## SrMgH4 (Cmc21, No. 36)
r2SCAN results
shear modulus: 29 GPa
Young's modulus: 70 GPa

## Ba2SrPd (Immm)
r2SCAN results
shear modulus: 9 GPa
Young's modulus: 21 GPa

## SrCaMgSi2O7 (P21, No. 4)
r2SCAN results
shear modulus: 45 GPa
Young's modulus: 116 GPa

## half-Heusler LiMgSb
r²SCAN+rVV10 results
shear modulus: 30 GPa
Young's modulus: 72 GPa

## HfRhZn (Cmcm, No. 63)
r2SCAN results
shear modulus: 68 GPa
Young's modulus: 180 GPa

## CuIn3Sb2Te2 (P-4m2, No. 115)
r²SCAN+rVV10 results
shear modulus: 22 GPa
Young's modulus: 56 GPa

## Hf2Ni3Si (P63/mmc, No. 194)
r2SCAN results
shear modulus: 99 GPa
Young's modulus: 254 GPa

## Hg2Cd2TeSe3 (C2, No. 5)
r²SCAN+rVV10 results
shear modulus: 13 GPa
Young's modulus: 37 GPa

## wurtzite MgSe (P63mc)
r2SCAN results
shear modulus: 17 GPa
Young's modulus: 47 GPa

## Sr2BeN2 (C2/m, No. 12)
r2SCAN results
shear modulus: 29 GPa
Young's modulus: 74 GPa

## HfCo2Si2 (I4/mmm)
r2SCAN results
shear modulus: 123 GPa
Young's modulus: 308 GPa

## HgCd2Te3 (Cc)
r2SCAN results
shear modulus: 14 GPa
Young's modulus: 38 GPa

## ordered Hf0.5Ti0.5Ru (Fm-3m, No. 225)
r2SCAN results
shear modulus: 108 GPa
Young's modulus: 277 GPa

## NbNiAs2 (Pnma)
r²SCAN+rVV10 results
shear modulus: 87 GPa
Young's modulus: 222 GPa

## MnTi3Se6 (R-3, No. 148)
r2SCAN results
shear modulus: 37 GPa
Young's modulus: 89 GPa

## NbSi (Pnma, No. 62)
r2SCAN results
shear modulus: 102 GPa
Young's modulus: 261 GPa